Simulation summary

crystal	symmetry	functional	volume per atom [Å3/atom]
Ni14RhGe	Amm2	r2SCAN	11.0
Ni2Co3Te3O16	Cm	r2SCAN+U	11.4
YScGa2	Amm2, orthorhombic	r2SCAN	22.0
KTlPb2Br6	R3, rhombohedral	r2SCAN+rVV10	37.3
MgZr2Pd2	P42/mnm, tetragonal	r2SCAN	19.3
CaScIn2	P4/mmm, tetragonal	r2SCAN	25.1
EuPtIn4	Cmcm, orthorhombic	r2SCAN	23.9
TiTa2Nb2B6	Cmmm	r2SCAN	10.6
Cs2KPu3O12	R-3m	r2SCAN+U	18.5
LaAl3AmO7	P21	r2SCAN	13.6
K3NpSn2Te6	C2/m	r2SCAN+rVV10	35.7
Zr5Si3S	P63/mcm, hexagonal	r2SCAN	18.3
K2Y2NpO6	C2/m, monoclinic	r2SCAN	17.9
NaBi5Ta4O18	Cm, monoclinic	r2SCAN	13.5
Hf3Zr3FeSn2	P-62m, hexagonal	r2SCAN	21.1
ordered RhSn0.5Ge0.5	P21/c, monoclinic	r2SCAN	16.8
CsLiMnI4	P21/m, monoclinic	r2SCAN+U+rVV10	39.6
Li2CuFeO4	P2/m, monoclinic	r2SCAN+U	8.9
(H3O)AsF6	P-1, triclinic	r2SCAN+rVV10	9.7
Rb3CeTh2Se6	C2/m	r2SCAN+rVV10	31.9
Sc6Pt5Sn	P2/m, monoclinic	r2SCAN	18.5
Sr4Ru3O12	Pmn21, orthorhombic	r2SCAN	12.8
Li5Ba2As3	Cmc21	r2SCAN	23.8
Ba2FePtO6	R-3m, rhombohedral	r2SCAN+U	13.7